| Compound | System | Functional | Remark | Result |
|---|---|---|---|---|
| clean Cu(111) | C atom (bonded to H, 2 C and Sc; one of 10 alike) of intact adsorbed ScCp3, adsorbed at an areal density of 1.14/nm² | PBEsol ΔSCF on r2SCAN+rVV10 geometries | not checked against measurements; partly dissociated, with a bond stretched by over 18%; a charge-transfer final state, so the main line may lie higher | core-level C 1s binding-energy shift (relative to C bonded to H, 2 C and Sc in gaseous ScCp3, after adding the adsorbate-free surface's work function) 0.03 eV |
| β-Si3N4(0001) (6.0 NH2/nm², 6.0 NH/nm²) | C atom (in a molecule with no bond to the surface; bonded to 2 C and 2 Co) of intact adsorbed dicobalt hexacarbonyl tert-butylacetylene, adsorbed at an areal density of 0.67/nm² | r2SCAN ΔSCF on r2SCAN+rVV10 geometries | not checked against measurements; less sure, as electrons probably drifted into a level that the hole pulls down | core-level C 1s binding-energy shift (relative to C bonded to 2 C and 2 Co in gaseous CCTBA) -0.97 eV; final-state (screening) part of the C 1s shift (relative to C bonded to 2 C and 2 Co in gaseous CCTBA) -0.72 eV |